Calculated properties

bulk SnF4 in I4/mmm, etch reaction SnF4(s) + NMe3(g) → SnF4(NMe3)(g) by RPBE//r2SCAN+rVV10 (remark: only r2SCAN+rVV10 has a lab check's verdict) -> overall reaction energy per atom removed -0.60 eV
NiF$_{2}$ (110), reaction Ni* + 2 F* + H(Me2amd)(g) → Ni vacancy + NiF(Me2amd)(g) + HF(g) (Me2amd = N,N'-dimethylacetamidinate) at a top Ni atom (originally bonded to 5 F), 1.20 nm^2 surface supercell by rev-vdW-DF2//r2SCAN+rVV10 (remark: r2SCAN+rVV10 missed its lab check on which materials etch; its electronic state is in doubt) -> overall reaction energy per atom removed 3.65 eV
adsorbate-free α-Al$_{2}$O$_{3}$(0001), reaction Al* + 3 iPrOH(g) → Al vacancy holding 3 H + Al(OiPr)3(g) at a top Al atom (originally bonded to 3 O), 1.37 nm^2 surface supercell by r2SCAN+rVV10 (remark: this method missed its lab check on which materials etch) -> overall reaction energy per atom removed -0.53 eV
solid ZnF$_{2}$ in P42/mnm, etch reaction ZnF2(s) + 2 CH3COOH(g) → Zn(CH3COO)2(g) + 2 HF(g) by ωB97M-V//r2SCAN+rVV10 (remark: only r2SCAN+rVV10 has a lab check's verdict) -> overall reaction energy per atom removed 2.17 eV
solid InF$_{3}$ in R-3c, etch reaction InF3(s) + NMe3(g) → InF3(NMe3)(g) by RPBE//r2SCAN+rVV10 (remark: only r2SCAN+rVV10 has a lab check's verdict) -> overall reaction energy per atom removed 0.75 eV
solid PdCl$_{2}$ in Pnnm, etch reaction PdCl2(s) + 2 HNMe2(g) → Pd(NMe2)2(g) + 2 HCl(g) by RPBE//r2SCAN+rVV10 (remark: only r2SCAN+rVV10 has a lab check's verdict) -> overall reaction energy per atom removed 2.19 eV
fluorinated m-ZrO$_{2}$($\bar{1}$11), F areal density 18.0 × 10¹⁴ cm⁻², reaction Zr* + 4 F* + 3 C2H6(g) → Zr vacancy + ZrF(C2H5)3(g) + 3 HF(g) at a top Zr atom (originally bonded to 6 F; already out on the surface, 6.4 Å from its lattice site), surface: rebuilt, cell area: 1.33 nm² by ωB97M-V//r2SCAN+rVV10 (remark: r2SCAN+rVV10 missed its lab check on which materials etch; the last uptake includes an O atom's return to its site; the surface has many rebuilt forms, and lower ones may exist; the surface is metastable, as it has a lower form) -> overall reaction energy per atom removed 10.05 eV
solid CoF$_{2}$ in P42/mnm, etch reaction CoF2(s) + Hacac(g) → CoF(acac)(g) + HF(g) by r2SCAN+rVV10 -> overall reaction energy per atom removed 2.36 eV
α-AlF3(01-12) at its sixfold site, reaction Al* + 3 F* + PEt3(g) → Al vacancy + AlF3(PEt3)(g) at a top Al atom (originally bonded to 6 F), 1.92 nm² cell by rev-vdW-DF2//r2SCAN+rVV10 (remark: not checked against measurements) -> overall reaction energy per atom removed 3.21 eV
HfF$_{4}$ (100) with one HfF$_{4}$ unit added, reaction Hf* + 4 F* + 2 H2(g) → HfH2F2(g) + 2 HF(g) at the added Hf atom (originally bonded to 6 F), 1.52 nm^2 surface supercell by RPBE//r2SCAN+rVV10 (remark: r2SCAN+rVV10 missed its lab check on which materials etch) -> overall reaction energy per atom removed 4.04 eV
GaF3(01-12) at its fivefold site, reaction Ga* + 3 F* + SiH4(g) → Ga vacancy + GaHF2(g) + SiH3F(g) at a top Ga atom (originally bonded to 5 F), 2.01 nm² cell by ωB97M-V//r2SCAN+rVV10 (remark: r2SCAN+rVV10 missed its lab check on which materials etch) -> overall reaction energy per atom removed 3.66 eV
solid NiO in Fm-3m, etch reaction NiO(s) + 2 HCl(g) + 2 CO(g) → NiCl2(CO)2(g) + H2O(g) by r2SCAN+rVV10 -> overall reaction energy per atom removed -0.93 eV
MgCl2(10-14), reaction Mg* + 2 Cl* + SMe2(g) → Mg vacancy + MgCl2(SMe2)(g) at a top Mg atom (originally bonded to 5 Cl), 1.56 nm² cell by HSE06-D3(BJ)//r2SCAN+rVV10 (remark: not checked against measurements) -> overall reaction energy per atom removed 2.45 eV
bulk ScF3 in Pm-3m, etch reaction ScF3(s) + N2H4(g) → ScF3(N2H4)(g) by RPBE//r2SCAN+rVV10 (remark: only r2SCAN+rVV10 has a lab check's verdict) -> overall reaction energy per atom removed 1.30 eV
HfOF$_{2}$ in the amorphous phase, reaction Hf* + 4 F* + 3 HNMe2(g) → Hf vacancy + HfF(NMe2)3(g) + 3 HF(g) at a top Hf atom (originally bonded to 6 F), 1.39 nm^2 surface supercell by ωB97M-V//r2SCAN+rVV10 (remark: r2SCAN+rVV10 missed its lab check on which materials etch; one site of one small amorphous model) -> overall reaction energy per atom removed 6.49 eV
CuCl$_{2}$ (001), reaction Cu* + 2 Cl* + CH3SH(g) → Cu vacancy + CuCl(SCH3)(g) + HCl(g) at a top Cu atom (originally bonded to 4 Cl), 1.67 nm^2 surface supercell by HSE06-D3(BJ)//r2SCAN+rVV10 (remark: r2SCAN+rVV10 missed its lab check on which materials etch; a lower magnetic state may exist; its electronic state is in doubt) -> overall reaction energy per atom removed 3.55 eV
δ-ZnCl2(100), reaction Zn* + 2 Cl* + 2 pyridine(g) → Zn vacancy + ZnCl2(py)2(g) (py = pyridine) at a top Zn atom (originally bonded to 4 Cl), 1.82 nm² cell by ωB97M-V//r2SCAN+rVV10 (remark: not checked against measurements) -> overall reaction energy per atom removed 0.41 eV
bare bixbyite Y2O3(111), reaction Y* + 3 CH3OH(g) → Y vacancy holding 3 H + Y(OCH3)3(g) at a top Y atom (originally bonded to 5 O), 1.94 nm² cell by ωB97M-V//r2SCAN+rVV10 (remark: r2SCAN+rVV10 missed its lab check on which materials etch) -> overall reaction energy per atom removed 1.59 eV
unmodified β-Ga$_{2}$O$_{3}$(010) surface, reaction Ga* + 3 HCl(g) + 2 NMe3(g) → Ga vacancy holding 3 H + GaCl3(NMe3)2(g) at a top Ga atom (originally bonded to 3 O), 1.37 nm^2 surface supercell by r2SCAN+rVV10 (remark: not checked against measurements; the surface is metastable, as it has a lower form) -> overall reaction energy per atom removed -6.38 eV
LaCl3(10-10), reaction La* + 3 Cl* + N2H4(g) → La vacancy + LaCl3(N2H4)(g) at a top La atom (originally bonded to 8 Cl), 1.96 nm² cell by HSE06-D3(BJ)//r2SCAN+rVV10 (remark: not checked against measurements) -> overall reaction energy per atom removed 3.82 eV
YF$_{3}$ (010) with one YF$_{3}$ unit added, reaction Y* + 3 F* + SiCl4(g) → YF2Cl(g) + SiFCl3(g) at the added Y atom (originally bonded to 6 F), 1.66 nm^2 surface supercell by HSE06-D3(BJ)//r2SCAN+rVV10 (remark: r2SCAN+rVV10 missed its lab check on which materials etch) -> overall reaction energy per atom removed 2.84 eV
bulk CuCl in F-43m, etch reaction CuCl(s) + 2 SMe2(g) → CuCl(SMe2)2(g) by ωB97M-V//r2SCAN+rVV10 (remark: only r2SCAN+rVV10 has a lab check's verdict) -> overall reaction energy per atom removed 0.10 eV
fluorinated anatase TiO2(101), with 10.3 F per nm², reaction Ti* + 4 F* + 4 H2(g) → Ti vacancy + TiH4(g) + 4 HF(g) at a top Ti atom (originally bonded to 4 O and 2 F), 1.16 nm² cell by ωB97M-V//r2SCAN+rVV10 (remark: r2SCAN+rVV10 missed its lab check on which materials etch) -> overall reaction energy per atom removed 12.06 eV
CaF2(111), reaction Ca* + 2 F* + 2 SiH4(g) → Ca vacancy + CaH2(g) + 2 SiH3F(g) at a top Ca atom (originally bonded to 7 F), 1.52 nm² cell by rev-vdW-DF2//r2SCAN+rVV10 (remark: r2SCAN+rVV10 missed its lab check on which materials etch) -> overall reaction energy per atom removed 8.35 eV